NH₂NH on N(CH₃)₂-precovered Mo(321) (3.6 N(CH₃)₂/nm²), 1.11 nm² cell
functional: optB88-vdW//rev-vdW-DF2
remark: the same calculation in rev-vdW-DF2 missed its lab check on clean surfaces
formation energy (reference species: NH₃(g), H₂(g)): 0.08 eV
adsorption energy relative to that on the clean surface (positive = destabilized): 0.44 eV

NH₂ on PF₃-precovered Ir(111) (2.9 PF₃/nm²), 1.03 nm² cell
functional: RPBE//rev-vdW-DF2
remark: the same calculation in rev-vdW-DF2 missed its lab check on clean surfaces
formation energy (reference species: NH₃(g), H₂(g)): 0.17 eV
adsorption energy relative to that on the clean surface (positive = destabilized): 0.09 eV

F interstitial near the amorphous HfO₂/amorphous InGaZn₄O₇ interface, 4.6 Å into the amorphous HfO2 from interface 1, bonded to 2 Hf at charge +1, bonded to 3 Hf at charge -1, Fermi level at the VBM of amorphous InGaZn4O7, against F2 molecules
functional: r2SCAN
remark: one site in one model; includes a wider rearrangement of the stack; its depth differs with its charge; not checked against measurements
formation energy of the +1 charge state: -2.31 eV

interstitial H near the Al₂O₃/Ge(001) interface, 0.3 Å into the Ge from interface 2, the lower (001) face of Ge against Al2O3, bonded to 1 O at charge +1, bonded to 1 O at charge -1, Fermi level at the VBM of Ge, against H2 molecules
functional: HISS
remark: one site in one model; not checked against measurements
formation energy of the +1 charge state: -0.82 eV

interstitial fluorine in amorphous Ga₂O₃, at a site where it rests at charge -1 as a fluoride ion, with F bonded to Ga at 1.86 Å, Ga at 1.99 Å, Fermi level at the conduction band minimum, against ½F2
functional: r2SCAN
remark: a learned potential made the glass; not checked against measurements; one site in one model
energy required to form the defect in charge state -1: -4.05 eV

CH₂/NbSi₂(101̄2) (Si-terminated, Si precoverage 11.7 nm⁻²), 1.53 nm² cell
functional: optB88-vdW//rev-vdW-DF2
remark: the same calculation in rev-vdW-DF2 missed its lab check on clean surfaces; the layer has a lower arrangement that the search missed
formation energy (reference species: CH₄(g), H₂(g)): 0.08 eV
adsorption energy relative to that on the clean surface (positive = destabilized): -0.38 eV

interstitial H near the HfSiO₄/Si(001) interface, 4.1 Å into the amorphous HfSiO4 from interface 2, the lower (001) face of Si against HfSiO4, bonded to 1 O at charge +1, bonded to 1 Hf + 1 Si at charge -1, Fermi level at the VBM of Si, against H2 molecules
functional: HSE06
remark: one site in one model; not checked against measurements
formation energy of the -1 charge state: 1.64 eV

Ga vacancy near the SiO₂ interface on both polar faces of Al₀.₂₅Ga₀.₇₅N, 3.2 Å into the Al0.25Ga0.75N from interface 1, the metal face, (0001), of Al0.25Ga0.75N against SiO2, at a site bonded to 4 N, Fermi level at the VBM of Al0.25Ga0.75N, against α-Ga
functional: r2SCAN
remark: one site in one model; not converged with the cell's size; not checked against measurements
formation energy of the -3 charge state: 12.39 eV

CH₃CH adsorbate on Rh(100)
functional: RPBE//rev-vdW-DF2
remark: the same calculation in rev-vdW-DF2 missed its lab check
formation energy (reference species: CH₄(g), H₂(g)): 1.87 eV

CHOH on Ru(0001) with 1.9 preadsorbed MeCp ligands per nm², 1.59 nm² cell
functional: r²SCAN+rVV10//rev-vdW-DF2
remark: the same calculation in rev-vdW-DF2 missed its lab check on clean surfaces; an adsorbed state may be short-lived
formation energy (gas-phase references: CH₄, H₂O, H₂): 1.27 eV

SiH₃SiHSiH₃* on Si-terminated Mo₃Si(110) precovered by CO* at 3.0 nm⁻², 1.35 nm² cell
functional: RPBE//rev-vdW-DF2
remark: the same calculation in rev-vdW-DF2 missed its lab check on clean surfaces; an adsorbate has partly split
formation energy (reference species: SiH₄(g), H₂(g)): -1.04 eV
adsorption energy relative to that on the clean surface (positive = destabilized): 0.05 eV

interstitial H near the Al₂O₃/Si(001) interface, 1.0 Å into the amorphous Al2O3 from interface 2, the lower (001) face of Si against Al2O3, bonded to 1 O at charge +1, bonded to 1 Si at charge -1, Fermi level at the VBM of Si, against H2 molecules
functional: HISS
remark: one site in one model; its rebonding leaves an atom further out short of a bond; not checked against measurements
formation energy of the 0 charge state: 1.60 eV

CH₂OH/HfSi(210) adsorption system (Si-terminated surface, crystal axes chosen so that b < c < a)
functional: r²SCAN+rVV10//rev-vdW-DF2
remark: the same calculation in rev-vdW-DF2 missed its lab check
formation energy (gas-phase references: CH₄, H₂O, H₂): 1.02 eV

oxygen vacancy (V_O) in the vicinity of the Al₂SiO₅/GaN(0001) interface, 3.3 Å into the amorphous Al2SiO5 from interface 1, the Ga face, (0001), of GaN against Al2SiO5, at a site bonded to 2 Al + 1 Si, Fermi level at the VBM of GaN, against O2 molecules
functional: HSE06
remark: one site in one model; not checked against measurements
formation energy of the +1 charge state: 4.48 eV
formation energy of the 0 charge state: 6.20 eV

COH* on Al/Cu-terminated η2-CuAl(001), Miller indices in the b < c < a setting
functional: optB88-vdW//rev-vdW-DF2
remark: the same calculation in rev-vdW-DF2 missed its lab check
formation energy (gas-phase references: CH₄, H₂O, H₂): 2.42 eV

interstitial H near the interface of amorphous Y2O3 on amorphous SiO2, 3.7 Å into the amorphous Y2O3 from interface 1, bonded to 1 O at charge +1, bonded to 3 Y at charge -1, Fermi level at the VBM of amorphous Y2O3, against H2 molecules
functional: HISS
remark: one site in one model; its depth differs with its charge; not checked against measurements
formation energy of the +1 charge state: -3.24 eV

AlH(N(CH3)3) adsorbed on Al/Ru-terminated RuAl(110)
functional: optB88-vdW//rev-vdW-DF2
remark: the same calculation in rev-vdW-DF2 missed its lab check
E_f (vs. Al(s), CH₄(g), NH₃(g), H₂(g)): -0.24 eV

HfHF on Hf/N-terminated HfN(100)
functional: rev-vdW-DF2
remark: this method missed its lab check
E_f relative to Hf(s) and HF(g): -2.07 eV

H interstitial defect in the vicinity of the orthorhombic HfO₂(100)/a-SiO₂ interface, 1.9 Å into the amorphous SiO2 from interface 1, bonded to 1 O at charge +1, bonded to 1 Si at charge -1, Fermi level at the VBM of orthorhombic HfO2, against H2 molecules
functional: HSE06
remark: one site in one model; not checked against measurements
formation energy of the +1 charge state: -3.97 eV

interstitial O near the SiO₂/Si₀.₅Ge₀.₅(001) interface, with the Si₀.₅Ge₀.₅ strained to Si, 0.9 Å into the Si0.5Ge0.5 from interface 2, bonded to 2 Si at charge 0, bonded to 2 Si at charge -2, Fermi level at the VBM of Si0.5Ge0.5, against O2 molecules
functional: HSE06
remark: one site in one model; its depth differs with its charge; not checked against measurements
formation energy of the -2 charge state: 0.92 eV

single Si vacancy in the near-interface region of SiO₂ on (111)-oriented Si, 1.5 Å into the Si from interface 2, at a site bonded to 4 Si, Fermi level at the VBM of Si, against Si
functional: HSE06
remark: one site in one model; includes a wider rearrangement of the stack; not checked against measurements
formation energy of the 0 charge state: 3.49 eV

SiICH₃ on ZrSi₂(021) (axes c < a < b), Si termination
functional: optB88-vdW//rev-vdW-DF2
remark: the same calculation in rev-vdW-DF2 missed its lab check
formation energy relative to CH₄(g), SiH₄(g), HI(g) and H₂(g): -1.53 eV

Al(CH3CH(CH2)CH3)(acac) adsorbed on Al-terminated Ni2Al3(10-11), acac: acetylacetonate
functional: RPBE//rev-vdW-DF2
remark: the same calculation in rev-vdW-DF2 missed its lab check
E_f (vs. Al(s), CH₄(g), H₂O(g), H₂(g)): 7.16 eV

SiHBr2 adsorbed on W(110)
functional: optB88-vdW//rev-vdW-DF2
remark: the same calculation in rev-vdW-DF2 missed its lab check; some starts fell apart, so it may be short-lived
formation energy (gas-phase references: HBr, SiH₄, H₂): -3.93 eV

oxygen vacancy in amorphous In–Ga–Zn–O (In:Ga:Zn = 10:1:1), mean over 10 sites with 4 In around the O site, Fermi level at the conduction band minimum, against ½O2
functional: HSE06
remark: a learned potential made the glass; not checked against measurements
energy required to form the defect in charge state +2: 2.26 eV

SiH₂Cl on Si-terminated NiSi₂(111) with 15.6 Ni atoms per nm² preadsorbed, 1.15 nm² cell
functional: rev-vdW-DF2
remark: this method missed its lab check on clean surfaces
formation energy (gas-phase references: SiH₄, HCl, H₂): -2.61 eV
adsorption energy relative to that on the clean surface (positive = destabilized): -1.10 eV

oxygen vacancy (V_O) in the vicinity of the SiO₂/GaN(11̄00) interface, 4.5 Å into the amorphous SiO2 from interface 1, at a site bonded to 2 Si, Fermi level at the VBM of GaN, against O2 molecules
functional: r2SCAN
remark: one site in one model; not converged with the cell's size; not checked against measurements
formation energy of the +2 charge state: 4.78 eV

As on Si's site near the interface of SiO2 on the polar faces of 4H-SiC, 2.5 Å into the amorphous SiO2 from interface 2, the C face, (000-1), of 4H-SiC against SiO2, at a site bonded to 1 C + 3 O, Fermi level at the VBM of 4H-SiC, against grey As and Si
functional: HSE06
remark: one site in one model; its depth differs with its charge; not checked against measurements
formation energy of the +1 charge state: 3.78 eV

interstitial H near the interface of orthorhombic Hf0.5Zr0.5O2(100) on amorphous Al2O3, 1.4 Å into the amorphous Al2O3 from interface 1, bonded to 1 O at charge +1, bonded to 1 Hf + 1 Zr at charge -1, Fermi level at the VBM of orthorhombic Hf0.5Zr0.5O2, against H2 molecules
functional: HISS
remark: one site in one model; its depth differs with its charge; not checked against measurements
formation energy of the +1 charge state: -4.35 eV
formation energy of the -1 charge state: 5.52 eV

AlH(CH₃) on Al/Sc-terminated Al₃Sc(111) with 8.6 preadsorbed CH₃ per nm², 1.16 nm² cell
functional: r²SCAN+rVV10//rev-vdW-DF2
remark: the same calculation in rev-vdW-DF2 missed its lab check on clean surfaces; the layer rearranges into a higher form than its reference, and a lower one may exist
E_f relative to Al(s) and CH₄(g): 1.38 eV

COH adsorbed on Al/Cu-terminated θ-CuAl2(101)
functional: rev-vdW-DF2
remark: this method missed its lab check
formation energy (gas-phase references: CH₄, H₂O, H₂): 2.52 eV

adsorbed SiH₂ on the Ni-terminated δ-phase Ni₂Si(100) slab (lattice parameters b < a < c) with a preadsorbed PF₃ coverage of 2.9 nm⁻², 1.05 nm² cell
functional: RPBE//rev-vdW-DF2
remark: the same calculation in rev-vdW-DF2 missed its lab check on clean surfaces; the layer rearranges into a higher form than its reference, and a lower one may exist
formation energy (reference species: SiH₄(g), H₂(g)): -0.47 eV
adsorption energy relative to that on the clean surface (positive = destabilized): 0.29 eV